## thermally driven molybdenum ALD on (111)-oriented Mo with (η5-C5H5)2MoH2, O3 and H2 pulsed in that order, doses: 10 Pa for 2 s then 100 Pa for 10 s then 100 Pa for 10 s, with 5 s purges
a mean-field microkinetic model on RPBE//rev-vdW-DF2 (worse than guessing on published processes) results
remark: this model missed its lab check; the precursor already loosens a ligand as it lands; the model has no sink for the precursor's carbon, so any that stays limits growth; saturation is unsure, as dense layers rebuild the surface; no growth of Mo, with solid Mo4O11 favoured; that may be false, as this functional puts deposition too far uphill
net Mo growth per cycle at 100 °C: 0.00 atoms/nm²
net Mo growth per cycle at 200 °C: 0.00 atoms/nm²